First-principles data

Y2IrRh [Fm-3m], Pt substituting for Ir, 1 in 8 / optB88-vdW / average DOS within approximately ±0.4 eV of the Fermi level: 0.420 states/eV per atom
Ga2LaNi4Zr [P-6m2] / PBEsol / average DOS within approximately ±0.4 eV of the Fermi level: 0.689 states/eV per atom
B6HfSc2 [P6/mmm], neutral boron self-interstitial, 27-site supercell / HSE06 / average DOS within approximately ±0.4 eV of the Fermi level: 0.147 states/eV per atom
AlGa8Pd6 [R-3] / BLYP / average DOS within approximately ±0.4 eV of the Fermi level: 0.255 states/eV per atom
CuInSn [F-43m] / PBEsol / average DOS within approximately ±0.4 eV of the Fermi level: 0.350 states/eV per atom
NiAs-type AlP / LDA / average DOS within approximately ±0.4 eV of the Fermi level: 0.200 states/eV per atom
PSe2Sn2 [C2/m] / rev-vdW-DF2 / average DOS within approximately ±0.4 eV of the Fermi level: 0.264 states/eV per atom
1T-Te2Zr [P-3m1], lead at the zirconium position, 25% Pb doping / MS-B86bl / average DOS within approximately ±0.4 eV of the Fermi level: 0.513 states/eV per atom